Ag4Au4Al (space group I4/mmm) was studied in r2SCAN, where its mean Bader atomic volume of silver equals 16.1 Å³, its mean Bader atomic volume of gold equals 20.4 Å³ and its mean Bader atomic volume of aluminum equals 8.1 Å³.
Re6RhPt (space group P-6m2) was studied in r2SCAN, where its mean Bader atomic volume of rhenium equals 14.2 Å³, its mean Bader atomic volume of rhodium equals 14.7 Å³ and its mean Bader atomic volume of platinum equals 16.6 Å³.
SrPb3Sn2Se6 (space group C2/m) was studied in r²SCAN+rVV10, where its mean Bader atomic volume of strontium equals 19.1 Å³, its mean Bader atomic volume of lead equals 25.8 Å³, its mean Bader atomic volume of tin equals 24.0 Å³ and its mean Bader atomic volume of selenium equals 33.0 Å³.
Y2RhIrGa2 (space group Pmc2_1) was studied in r2SCAN, where its mean Bader atomic volume of yttrium equals 15.3 Å³, its mean Bader atomic volume of rhodium equals 23.6 Å³, its mean Bader atomic volume of iridium equals 26.4 Å³ and its mean Bader atomic volume of gallium equals 16.7 Å³.
LaAgSeS (space group R-3m) was studied in r²SCAN+rVV10, where its mean Bader atomic volume of silver equals 22.0 Å³, its mean Bader atomic volume of lanthanum equals 21.2 Å³, its mean Bader atomic volume of selenium equals 29.1 Å³ and its mean Bader atomic volume of sulfur equals 28.4 Å³.
Ti3Ni2Rh (space group P4/mmm) was studied in r2SCAN, where its mean Bader atomic volume of titanium equals 10.1 Å³, its mean Bader atomic volume of nickel equals 16.9 Å³ and its mean Bader atomic volume of rhodium equals 19.5 Å³.
Within r²SCAN+rVV10, Tl2TbBiSe4 (space group P2/m) is found to have a mean Bader atomic volume of thallium of 30.5 Å³, a mean Bader atomic volume of terbium of 17.2 Å³, a mean Bader atomic volume of bismuth of 23.6 Å³ and a mean Bader atomic volume of selenium of 32.8 Å³.
Within r2SCAN, GaGe2Si (space group I-42d) is found to have a mean Bader atomic volume of gallium of 19.7 Å³, a mean Bader atomic volume of germanium of 24.6 Å³ and a mean Bader atomic volume of silicon of 20.0 Å³.